First-principles data

When tetragonal yttrium zirconium antimonide (YZrSb) (P4/nmm, #129) is calculated with r2SCAN+rVV10, the magnetic moment on the yttrium atom is 0.14 μ_B and the magnetic moment on the zirconium atom is 0.12 μ_B. We ran r²SCAN on tetragonal Ni-Ir-Pd compound Ni4IrPd3 (I4/mmm, #139) and found that its bulk modulus B is 206 GPa.